First-principles data

Q: What does r²SCAN give for hydrogen substituting for oxygen (H_O) in a-InGaZnO4 at a low density of 5.53 g/cm³ (H attached to both Zn (1.82 Å) and In (1.90 Å), 2.58 Å from the closest O, charge state q = +1) (remark: a learned potential made the glass; this method's wavenumbers just missed their lab check)?
A: The highest harmonic wavenumber of H is 1222 cm-1 and the Bader charge of H is -0.42 e.